First-principles data

Compound, Symmetry, Theory, g(E_F) [per eV per atom]
Fe5NiRh2, #139, r2SCAN meta-GGA, 0.66
Ti3Mo2Ga, #65, r2SCAN meta-GGA, 0.91